Computed values

compound	case	functional	remark	result
underdense amorphous InGaZnO4 of density 5.53 g/cm³	In atom (bonded to 6 O; 3.04 Å from the defect) at interstitial H (charge +1; as a hydroxyl; nearest metals Zn at 2.4 Å, Ga at 2.5 Å, Ga at 2.5 Å, In at 2.6 Å and In at 3.0 Å)	r²SCAN	such values missed their lab check, which had only other elements; a learned potential made the glass	C_Q (e²qQ/h) of ¹¹⁵In 145 MHz; EFG asymmetry parameter η 0.44
a-In–Ga–Zn–O with cation ratio In:Ga:Zn = 2:1:1	In atom (bonded to 5 O; to 6 O without the defect; 3.33 Å from the defect) at an O vacancy holding one H (charge +1; as H on metal; the missing O was bonded to 3 In and 1 Ga; nearest metals In at 2.0 Å, Ga at 2.0 Å, In at 2.7 Å, In at 3.3 Å and Ga at 3.6 Å)	HSE06 on r²SCAN geometries	such values missed their lab check, which had only other elements; a learned potential made the glass	C_Q (e²qQ/h) of ¹¹⁵In -334 MHz
a-In–Ga–Zn–O with cation ratio In:Ga:Zn = 10:1:1	In atom (neighbours O at 2.07, 2.22, 2.26, 2.29 and 2.30 Å; H at 1.81 Å; nearest metal In at 3.14 Å; 1.81 Å from the defect) at an O vacancy holding two H (charge 0; as two H on metals; the missing O was bonded to 4 In; nearest metals In at 2.1 Å, In at 2.2 Å, In at 2.3 Å, In at 2.3 Å and In at 3.4 Å)	LAK on r²SCAN geometries	such values missed their lab check, which had only other elements; a learned potential made the glass	C_Q (e²qQ/h) of ¹¹⁵In -312 MHz; EFG asymmetry parameter η 0.58
a-In–Ga–Zn–O with cation ratio In:Ga:Zn = 2:2:1	In atom (bonded to 6 O; 3.65 Å from the defect) at interstitial H (charge -1; as a hydroxyl; nearest metals In at 2.6 Å, In at 2.6 Å, In at 2.7 Å, Ga at 2.8 Å and In at 2.8 Å)	r²SCAN	such values missed their lab check, which had only other elements; a learned potential made the glass; it may ionize in a larger cell; metals trap two of the electrons, and in HSE06 such forms are almost never as stable as charge +1	C_Q (e²qQ/h) of ¹¹⁵In 207 MHz; EFG asymmetry parameter η 0.77
amorphous form of In2O3	In atom (bonded to 5 O; 3.65 Å from the defect) at an O vacancy (charge +2; the missing O was bonded to 3 In; nearest metals In at 2.1 Å, In at 2.1 Å, In at 2.3 Å, In at 3.5 Å and In at 3.6 Å)	r²SCAN	such values missed their lab check, which had only other elements; a learned potential made the glass; includes a lasting rearrangement of the glass	C_Q (e²qQ/h) of ¹¹⁵In -264 MHz; EFG asymmetry parameter η 0.21
a-In–Ga–Zn–O with cation ratio In:Ga:Zn = 4:2:3	In atom (bonded to 6 O; 2.65 Å from the defect) at an O vacancy (charge +2; the missing O was bonded to 2 In, 1 Ga and 1 Zn; nearest metals Zn at 2.0 Å, In at 2.2 Å, Ga at 2.3 Å, In at 2.6 Å and Zn at 3.1 Å)	LAK on r²SCAN geometries	such values missed their lab check, which had only other elements; a learned potential made the glass	C_Q (e²qQ/h) of ¹¹⁵In 135 MHz
non-crystalline In-Zn oxide of metal composition In:Zn = 1:1	In atom (neighbours O at 2.03, 2.11, 2.15, 2.27, 2.44 and 2.52 Å; nearest metal Zn at 3.27 Å; 2.04 Å from the defect) at an O vacancy (charge +2; the missing O was bonded to 3 In and 2 Zn; nearest metals In at 2.0 Å, In at 2.4 Å, Zn at 2.5 Å, Zn at 2.7 Å and In at 2.7 Å)	HSE06 on r²SCAN geometries	such values missed their lab check, which had only other elements; a learned potential made the glass	C_Q (e²qQ/h) of ¹¹⁵In -358 MHz; EFG asymmetry parameter η 0.60
amorphous In-Ga-Zn oxide (In:Ga:Zn = 4:1:1)	In atom (with a share of the trapped electrons; neighbours O at 2.12, 2.16, 2.24, 2.46 and 2.51 Å; nearest metal In at 2.81 Å; 3.75 Å from the defect) at interstitial H (charge -1; as a hydroxyl; nearest metals Ga at 2.3 Å, In at 2.4 Å, In at 2.6 Å, Zn at 2.7 Å and In at 2.7 Å)	LAK on r²SCAN geometries	such values missed their lab check, which had only other elements; a learned potential made the glass; metals trap two of the electrons, and in HSE06 such forms are almost never as stable as charge +1	C_Q (e²qQ/h) of ¹¹⁵In -302 MHz; EFG asymmetry parameter η 0.17
amorphous In-Ga-Zn oxide (In:Ga:Zn = 5:1:6)	In atom (bonded to 6 O; to 5 O without the defect; 2.95 Å from the defect) at interstitial H (charge -1; as a hydroxyl; nearest metals Zn at 2.3 Å, In at 2.6 Å, In at 2.8 Å, Zn at 2.9 Å and In at 2.9 Å)	r²SCAN	such values missed their lab check, which had only other elements; a learned potential made the glass; it may ionize in a larger cell; metals trap two of the electrons, and in HSE06 such forms are almost never as stable as charge +1	C_Q (e²qQ/h) of ¹¹⁵In -185 MHz; EFG asymmetry parameter η 0.71